rigid-ion Morse (force field) run on ordered Mg0.2Zn0.8O (R3m, no. 160), biaxially strained by +1% in the (0001) plane, cell otherwise fixed finished: strain energy = 2.388 meV atom⁻¹, average in-plane stress (σxx + σyy)/2 (tensile > 0) = 3.178 GPa
DFT (PBE) run on ZnMgSi2O6 (Cm, no. 8) finished: volume = 10.5 Å^3/atom
DFT-LDA run on Mn5FeGe2 (Amm2) finished: electronic density of states near the Fermi level (within about 0.2 eV) = 1.185 states/eV per atom, spin polarisation near the Fermi level = 38.16 %, largest local spin magnetic moment μ_spin = 1.460 μB
HSE06@PBE run on Cs2CdSeSO6 (R3m), at 1.5 GPa finished: computed band-gap energy = 4.83 eV
DFT (PBE) run on kappa-aluminum oxide, +2.4% (010) biaxial strain (remark: doubtful) finished: hole effective mass (harmonic mean over directions) = 2.494 m_e
DFT (PBEsol) run on γ'-molybdenum monocarbide (P63/mmc, no. 194) finished: volume = 10.2 Å^3/atom
DFT (PBE) run on B20 nickel monosilicide (P213, no. 198) finished: electronic density of states near the Fermi level (within about 0.2 eV) = 0.344 states/eV per atom
DFT (PBEsol) run on rutile niobium dioxide finished: electronic density of states near the Fermi level (within about 0.2 eV) = 0.496 states/eV per atom
SevenNet-l3i5 (machine-learned potential) run on Mg3CTe (Pm-3m, no. 221), -2.4% (001) biaxial strain finished: volume = 17.5 Å^3/atom
DFT (PBEsol) run on w-boron nitride, uniaxial strain ∥ [0001]: +1.5%, transverse dimensions constant finished: lowest optical-branch frequency at the BZ center (negative for an imaginary mode) = 466.5 cm^-1, average ε∞ = 4.660; vs expt.: unstrained BN (cubic): electronic permittivity 4.5 (polycrystal, 298 K, hot-pressed compact of crystallites, infrared reflectivity oscillator analysis)
DFT-LDA run on L10 GaMn finished: volume = 12.3 Å^3/atom
MACE-MPA-0 (machine-learned potential) run on MnSbO3 (R3m, no. 160), -2% (0001) biaxial strain finished: volume = 12.9 Å^3/atom
SevenNet-l3i5 (machine-learned potential) run on In2Sc2YN5 (Imm2, no. 44) finished: E_f = -0.98 eV/atom
DFT (PBEsol) run on Ga2InAs2Sb (Imm2, no. 44) finished: E_f = -0.18 eV/atom
DFT (PBEsol) run on In2PAs (R3m), +2.4% biaxial strain in the (0001) plane (remark: doubtful: it includes the strain energy of another functional's geometry) finished: strain energy = 25.54 meV atom⁻¹
AM05 run on barium monoferrite (Fe2BaS4) (I4/m, no. 87) finished: net magnetization = 0.00 μB/atom
CHGNet 0.3.0 (machine-learned potential) run on CsCl-type lithium auride (Pm-3m, no. 221) finished: volume = 15.4 Å^3/atom
DFT (PBE) run on SnBi (Fm-3m, no. 225) (remark: doubtful) finished: electronic density of states near the Fermi level (within about 0.2 eV) = 0.615 states/eV per atom, mean magnitude of the group velocity on the Fermi surface = 12.62 10⁵ m/s
DFT-LDA run on CuPt (P4mm, no. 99), uniaxial strain ε = -1.5% along [100] finished: c-axis lattice parameter = 10.63 Å, crystal density = 16.62 g/cm3, ⟨dNN⟩ = 2.551 Å, shortest center-to-vertex distance in the Cu coordination polyhedron = 2.449 Å, d_max from Cu to its first coordination shell = 2.718 Å, avg. transverse strain εT = 0.636 %; vs expt.: unstrained CuPt (hongshiite, R-3m): density 15.63 g/cm³
DFT (PBE) run on GeTiO4 (P-3m1, no. 164), at 2 gigapascals finished: volume = 22.8 Å^3/atom
DFT (PBEsol) run on Bi2PbTe4, two-dimensional crystal finished: E_vac − E_VBM = 5.42 eV
DFT (PBE) run on ordered Sc0.8Ga0.2N (C2/m, no. 12), -2% (100) biaxial strain finished: length of lattice vector a = 10.48 Å, b-axis lattice constant = 3.103 Å, c-axis lattice parameter = 7.583 Å, crystal density = 4.861 g/cm3, ⟨dNN⟩ = 2.182 Å, shortest center-to-vertex distance in the Ga coordination polyhedron = 2.152 Å
rev-vdW-DF2 run on ordered Sn0.5Ge0.5S (Pmn21, no. 31) finished: computed minimum direct band gap = 1.142 eV
AM05 run on Sn3CdO4 (P3m1, no. 156), in the CdZn3O4 lattice finished: electronic density of states near the Fermi level (within about 0.2 eV) = 0.317 states/eV per atom